DFT results

## monoclinic Ti₅Se₈ (C2/m, monoclinic)
r2SCAN+D4 results
D_calc: 5.38 g cm⁻³
decomposition energy ΔE_d (compound minus competing phases): -9 meV per atom
DOS at the Fermi level: 0.41 per eV per atom

## rhombohedral La₂Zn₂I (R3̄m, rhombohedral)
r²SCAN results
D_calc: 6.15 g cm⁻³
decomposition energy ΔE_d (compound minus competing phases): -55 meV per atom
atomization energy per atom: 3.22 eV atom⁻¹
DOS at the Fermi level: 0.25 per eV per atom

## tetragonal Pd₅CdSe (P4/mmm, tetragonal)
r²SCAN results
D_calc: 10.47 g cm⁻³
decomposition energy ΔE_d (compound minus competing phases): -31 meV per atom
atomization energy per atom: 3.76 eV atom⁻¹
DOS at the Fermi level: 0.34 per eV per atom

## orthorhombic CsAgZnTe₂ (Cmme, orthorhombic)
r2SCAN+rVV10 results
D_calc: 5.95 g cm⁻³
atomization energy per atom: 2.84 eV atom⁻¹

## trigonal Na₂HfSe₃ (P3̄1m, trigonal)
r2SCAN+rVV10 results
D_calc: 5.43 g cm⁻³
decomposition energy ΔE_d (compound minus competing phases): 28 meV per atom
atomization energy per atom: 4.34 eV atom⁻¹

## trigonal LiCu₂Zn₃ (P3̄m1, trigonal)
r²SCAN results
D_calc: 7.25 g cm⁻³
decomposition energy ΔE_d (compound minus competing phases): 0 meV per atom
atomization energy per atom: 2.45 eV atom⁻¹
DOS at the Fermi level: 0.22 per eV per atom

## CrSCl (Pmmn)
r2SCAN+rVV10 results
D_calc: 3.32 g cm⁻³
decomposition energy ΔE_d (compound minus competing phases): 0 meV per atom
atomization energy per atom: 4.01 eV atom⁻¹

## L12 ScGa3 (Pm-3m)
r²SCAN results
D_calc: 6.24 g cm⁻³
decomposition energy ΔE_d (compound minus competing phases): -45 meV per atom
DOS at the Fermi level: 0.46 per eV per atom

## hexagonal LuRh₃B₂ (P6/mmm, hexagonal), spin-unpolarized
r2SCAN+rVV10 results
D_calc: 10.96 g cm⁻³
atomization energy per atom: 6.54 eV atom⁻¹
DOS at the Fermi level: 0.354 per eV per atom

## orthorhombic Sr₃Sn₃Bi (Cmcm, orthorhombic)
r2SCAN+rVV10 results
D_calc: 5.81 g cm⁻³
decomposition energy ΔE_d (compound minus competing phases): 79 meV per atom
atomization energy per atom: 3.41 eV atom⁻¹
DOS at the Fermi level: 0.35 per eV per atom

## chalcopyrite TlCuTe₂
r2SCAN+rVV10 results
D_calc: 7.04 g cm⁻³
decomposition energy ΔE_d (compound minus competing phases): 44 meV per atom
atomization energy per atom: 3.01 eV atom⁻¹
DOS at the Fermi level: 0.05 per eV per atom

## KLaMo2O6 (Fm-3m)
r²SCAN results
D_calc: 6.17 g cm⁻³
decomposition energy ΔE_d (compound minus competing phases): 71 meV per atom
atomization energy per atom: 5.81 eV atom⁻¹
DOS at the Fermi level: 0.28 per eV per atom

## orthorhombic LaInSb₂ (Cmcm, orthorhombic)
r²SCAN results
D_calc: 6.53 g cm⁻³
decomposition energy ΔE_d (compound minus competing phases): 58 meV per atom
atomization energy per atom: 3.69 eV atom⁻¹
DOS at the Fermi level: 0.23 per eV per atom

## tetragonal LaAuBi₂ (P4/nmm, tetragonal)
r²SCAN results
D_calc: 11.10 g cm⁻³
decomposition energy ΔE_d (compound minus competing phases): 66 meV per atom
atomization energy per atom: 3.70 eV atom⁻¹
DOS at the Fermi level: 0.38 per eV per atom

## tetragonal SrMg₃Tl (I4mm, tetragonal)
r²SCAN results
D_calc: 4.20 g cm⁻³
decomposition energy ΔE_d (compound minus competing phases): 84 meV per atom
atomization energy per atom: 1.95 eV atom⁻¹
DOS at the Fermi level: 0.67 per eV per atom

## orthorhombic LaAcAl₂O₆ (Pmma, orthorhombic)
r²SCAN results
D_calc: 7.65 g cm⁻³
decomposition energy ΔE_d (compound minus competing phases): 4 meV per atom
atomization energy per atom: 6.77 eV atom⁻¹